First-principles data

wurtzite AlN with Zn on 12.5% of the cation sites and Zr on 12.5% of the cation sites, stress-free, one quasi-random Al36Zn6Zr6N48 cell / r²SCAN / ε_11^S (static, ⊥ c) 9.48 / clamped static relative permittivity along the c axis 14.00